La3P2 (space group R-3m), neutral La vacancy (3-fold site), 35-atom cell, P-rich by SevenNet-l3i5 (machine-learned potential) → formation energy 0.2 eV
MgPdAuZn5 (space group #12) by HSE12s+SOC (remark: doubtful: it includes the strain energy of another functional's geometry) → energy of mixing from MgPd2Zn5 and MgAu2Zn5 in the Immm structure 5.373 meV/atom
Cd4Hg2Se3Te3 (space group #156), neutral vacant cadmium site (site 3 of 4), 36-atom supercell, elemental reference states by PBEsol (remark: doubtful) → formation energy 3.0 eV
CdIn2Se4 (space group #121), neutral vacant cadmium site, 28-atom supercell, elemental reference states by HSE06 (remark: doubtful: it includes the strain energy of another functional's geometry) → formation energy 3.0 eV